Q: What does HSE06 hybrid DFT give for the neutral point defect V<sub>Ba</sub> in Ca<sub>4</sub>Sr<sub>2</sub>Ba (space group #156) (28-atom cell)?
A: The D(E) averaged from about 0.4 eV below to about 0.4 eV above E<sub>F</sub> is 1.044 states/eV per atom.

Q: What does LAK give for the point defect Co<sub>Ir</sub> in rutile IrO<sub>2</sub> (25% Co)?
A: The D(E) averaged from about 0.4 eV below to about 0.4 eV above E<sub>F</sub> is 0.472 states/eV per atom.

Q: What does DFT-LDA give for the point defect Bi<sub>Sb</sub> in PdHfSb (space group #62) (1 in 8)?
A: The D(E) averaged from about 0.4 eV below to about 0.4 eV above E<sub>F</sub> is 0.433 states/eV per atom.

Task: estimate the BEEF-vdW result for the neutral point defect V<sub>Ta</sub> in NbTaTi<sub>2</sub>C<sub>4</sub> (space group #166) (32-atom cell).
Answer: D(E) averaged from about 0.4 eV below to about 0.4 eV above E<sub>F</sub> 0.281 states/eV per atom